DFT results

1. GaS (R-3m), Ta substituting for Ga, 1 in 14: DFT-LDA M$_{tot}$ per cell 2 μB, maximum atom-resolved spin moment 1.007 μB
2. dilithium oxide (Li$_{2}$O) (#225), cadmium at the lithium position (CdLi), 1 in 32: GGA-PBEsol M$_{tot}$ per cell 1 μB, maximum atom-resolved spin moment 0.093 μB
3. BaFeS2O8 (P-3), neutral S vacancy, 36-atom cell: GGA-PBEsol M$_{tot}$ per cell 12 μB, maximum atom-resolved spin moment 2.806 μB
4. Mo$_{4}$SSe$_{4}$Te$_{3}$ (#8), neutral molybdenum antisite on the tellurium site (MoTe) (site 1 of 3), 24-atom cell: r²SCAN M$_{tot}$ per cell 2 μB, maximum atom-resolved spin moment 1.563 μB
5. cotunnite-type calcium difluoride, titanium at the calcium position (TiCa), 1 in 8: mBJ M$_{tot}$ per cell 2 μB, maximum atom-resolved spin moment 1.827 μB
6. YAlGeO$_{5}$ (#55), cadmium at the aluminum position (CdAl), 1 in 4: GGA-PBEsol (remark: doubtful) M$_{tot}$ per cell 0.500 μB, maximum atom-resolved spin moment 0.086 μB
7. Sn3PtS5Se3 (Pm), N substituting for S (site 1 of 5), 1 in 10: r2SCAN+D3(BJ)-ATM M$_{tot}$ per cell 1 μB, maximum atom-resolved spin moment 0.763 μB
8. KTl (#64), neutral potassium-site vacancy (VK) (next to 6 K and 4 Tl), 24-atom cell: r²SCAN M$_{tot}$ per cell 1 μB, maximum atom-resolved spin moment 0.050 μB